| Compound | Symmetry | Case | Theory | Remark | Result |
|---|---|---|---|---|---|
| h-boron nitride | P6_3/mmc | substitutional cobalt impurity at the boron site (Co_B) | hybrid DFT (HSE06) | - | trap level Et − Ev (1+/0) 1.15 eV; trap depth Ec − Et (1+/0) 4.37 eV; trap level Et − Ev (0/1-) 2.64 eV; trap depth Ec − Et (0/1-) 2.88 eV; trap level Et − Ev (1-/2-) 5.46 eV; trap depth Ec − Et (1-/2-) 0.06 eV |
| Hf2 N1 Zr1 | Cmmm | (010) surface plane, terminated by Hf over ZrN | DFT (r2SCAN) | - | mean in-plane tensile surface stress 2.2 N/m |
| Fe3 Si1 Zr2 | P6_3/mmc | dilute substitutional boron impurity at the silicon site (B_Si) | DFT (r2SCAN) | - | solution energy E_sol at solute saturation 1.81 eV; volume change of the host lattice -7.5 Å³ per solute atom |
| tetragonal Sr2ZnMoO6 | - | (101) surface plane, terminated by a half layer of Zn over O, from the bulk band edges | DFT (r2SCAN) | - | E_vac − E_VBM 5.2 eV |
| Cs1 Ho1 K2 O8 P2 | P-3m1 | substitutional magnesium impurity at the holmium site (Mg_Ho) | r²SCAN with HSE06 band edges | further charges may be stable; 4f levels left out | trap level Et − Ev (0/1-) 1.81 eV; trap depth Ec − Et (0/1-) 5.00 eV |
| Cd1 Eu1 Sn1 | P6_3mc | (0001) surface plane, terminated by Eu over Sn | DFT (r2SCAN) | - | work function 2.5 eV |
| Ba1 S4 Sn1 Zn1 | Fdd2 | tin on the zinc site (Sn_Zn), site 16b at 0.11 0.12 0.75, in the growth that favours it most | r²SCAN+rVV10 with HSE06 band edges | further charges may be stable | energy of formation for net charge +2 with the electron chemical potential at the VBM -2.16 eV; energy of formation for net charge +1 with the electron chemical potential at the VBM -0.68 eV; energy of formation for net charge 0 with the electron chemical potential at the VBM 0.91 eV |
| β-gallium oxide | - | sulfur–iron defect pair (S_O–Fe_Ga) | hybrid DFT (HSE06) | - | trap level Et − Ev (2+/0) 1.58 eV; trap depth Ec − Et (2+/0) 2.60 eV; trap level Et − Ev (0/1-) 3.61 eV; trap depth Ec − Et (0/1-) 0.57 eV |
| ordered Ba1.5Ca0.5Sn | Ibam | (010) surface plane, terminated by Ba over Sn, from the bulk band edges | DFT (r2SCAN) | - | E_vac − E_VBM 2.0 eV |
| S27 Sb17 | P1 | (010) surface plane, terminated by Sb3S3 over 4 S and, on the other side, terminated by Sb over S and S | r²SCAN+rVV10 | - | γ_avg 0.25 J m⁻²; mean direction-averaged surface stress (tensile positive) 0.1 N/m |
| LiSbF6 | R-3 | Mo on Sb's site | r²SCAN with HSE06 band edges | - | unpaired electron number in the q = +1 state 0.00; unpaired electron number in the q = 0 state 1; unpaired electron number in the q = -1 state 2 |
| ordered Mg0.75Cd0.25Te | P-43m | magnesium vacancy (V_Mg) | r²SCAN+rVV10 with HSE06 band edges | further charges may be stable | E_ZPL (electron capture, initial charge -1) 1.41 eV; relaxation energy E_rel (electron capture, initial charge -1) 0.46 eV; mean phonon energy ħω for electron capture at q = -1 20 meV; lower limit on the Huang–Rhys factor for electron capture by a center of charge -1 23.1; classical electron capture barrier ΔEb (initial charge -1) 0.49 eV; emission peak energy for radiative electron capture in charge state -1 0.95 eV |
| magnetoplumbite-type strontium hexagallate | - | neutral oxygen vacancy (V_O), site 6h at 0.82 0.64 0.25, O-rich | DFT (r2SCAN) | - | energy of formation 4.5 eV |
| Ba1 F2 O7 Si2 Y2 | P-1 | fluorine vacancy (V_F), site 2i at 0.35 0.48 0.07 | hybrid DFT (HSE06) | further charges may be stable | trap level Et − Ev (1+/0) 5.52 eV; trap depth Ec − Et (1+/0) 1.41 eV; trap level Et − Ev (0/1-) 6.13 eV; trap depth Ec − Et (0/1-) 0.80 eV |
| AgZnInTe3 | Cm | Pm on Ag's site | r²SCAN+rVV10 with HSE06 band edges | further charges may be stable; 4f levels left out | trap level Et − Ev (2+/0) 0.77 eV; trap depth Ec − Et (2+/0) 0.25 eV |
| BaCoSn | P4/nmm | - | r²SCAN+rVV10 | - | NN Co–Sn separation 2.67 Å; NN Ba–Co separation 3.38 Å |
| Cu2 S2 Se2 Si1 Zn1 | C2 | silicon vacancy (V_Si) | r²SCAN with HSE06 band edges | further charges may be stable | unpaired electron number in the q = +2 state 0.00; unpaired electron number in the q = +1 state 1; unpaired electron number in the q = -1 state 3; unpaired electron number in the q = -2 state 0.00; unpaired electron number in the q = -3 state 1 |
| Cd0.938Cr0.062Se | P6_3mc | random-alloy phase | hybrid DFT (HSE06) | - | computed bandgap 1.3 eV |
| tetragonal yttrium disilicide | - | (001) surface plane, terminated by Si over Y | DFT (r2SCAN) | - | mean in-plane tensile surface stress -1.4 N/m |
| RhSbS3 | Pnma | Rh on Sb's site, in the growth that favours it most | r²SCAN with HSE06 band edges | - | energy of formation for net charge 0 with the electron chemical potential at the VBM 1.29 eV; energy of formation for net charge -1 with the electron chemical potential at the VBM 1.89 eV; energy of formation for net charge -2 with the electron chemical potential at the VBM 2.86 eV |
| wurtzite gallium nitride | - | gallium–boron defect pair (Ga_i–B_Ga) | hybrid DFT (HSE06) | - | metastable trap level Et − Ev (2+/1+) 1.19 eV; metastable trap depth Ec − Et (2+/1+) 2.01 eV |
| Au1 Bi1 Pd2 | Fm-3m | (111) surface plane, terminated by a half layer of Bi over Pd | DFT (r2SCAN) | - | mean in-plane tensile surface stress 2.4 N/m |
| Sr0.5Ba0.5Gd2O4 | Pnma | random alloy | hybrid DFT (HSE06) | - | computed bandgap 4.9 eV |
| TiTe5 | Cmcm | (010) surface, ending in 2 Te over Te | r²SCAN+rVV10 | - | work function 4.5 eV |